monolayer GaS on a polar monolayer of α-In2Se3-type Ga2S3 (1×1 on 1×1 cells, the polar layer strained to fit, the polar layer's dipole away from GaS, which lies on its sixfold side) was studied in r²SCAN+rVV10 (remark: not checked against measurements), where its valence-band maximum (VBM) energy referenced to the upper vacuum level, at a fraction 0.25 of the path from Γ to K equals -6.399 eV, its layer 1 character of the valence-band maximum (bottom layer = 1) equals 8 %, its layer 2 character of the valence-band maximum (bottom layer = 1) equals 92 %, its conduction band minimum at M relative to the top vacuum level equals -4.944 eV, its fraction of the CBM state localized on layer 1 from the bottom equals 98 % and its fraction of the CBM state localized on layer 2 from the bottom equals 2 %.

An O atom (bonded to 1 In, 1 Ga and 1 Zn; 2.76 Å from the defect) at an O vacancy holding one H (charge +1; as H on metal; the missing O was bonded to 1 In, 1 Ga and 2 Zn; nearest metals Ga at 1.9 Å, Zn at 2.0 Å, Zn at 2.4 Å, In at 2.8 Å and Zn at 3.6 Å) in a-In–Ga–Zn–O with cation ratio In:Ga:Zn = 1:3:6 was studied in LAK on r²SCAN geometries (remark: such values missed their lab check; a learned potential made the glass), where its ¹⁷O NMR quadrupolar coupling parameter C_Q equals 4.13 MHz.